First-principles data

## ordered K₀.₅Na₀.₅RbSe [P4mm]
r2SCAN meta-GGA results
median energy of optical excitations: 5.477 eV

## SrMg₂Sb₂ [I4/mmm], on the lattice of SrMg2Bi2
MN15-L results
median energy of optical excitations: 3.144 eV

## Rb₂NaIrO₆ [Fm3̄m]
DFT (PBEsol) results
remark: doubtful: two programs disagree under PBEsol
median energy of optical excitations: 1.805 eV

## LiSrP [P6₃/mmc]
r2SCAN meta-GGA results
median energy of optical excitations: 4.241 eV

## Mg₅HgO₆ [P6̄m2]
PBE0-1/3 results
remark: doubtful: the result may have an error that comes from the set-up or the analysis
median energy of optical excitations: 10.69 eV

## SnZnSe₂ [Pmmn]
r2SCAN meta-GGA results
median energy of optical excitations: 2.744 eV

## YBiO₂F₂ [P4̄m2]
mBJ results
median energy of optical excitations: 8.095 eV

## BiTaO₄ [C2]
DFT (PBEsol) results
median energy of optical excitations: 5.746 eV

## NaIO₃ [Pmn2₁]
r2SCAN meta-GGA results
median energy of optical excitations: 6.988 eV

## Rb₂NaScCl₆ [Fm3̄m]
G0W0+BSE results
median energy of optical excitations: 11.26 eV

## Rb2CsIrO6 [Fm-3m]
MS0 results
median energy of optical excitations: 2.058 eV

## β-BeO
mBJ results
median energy of optical excitations: 16.84 eV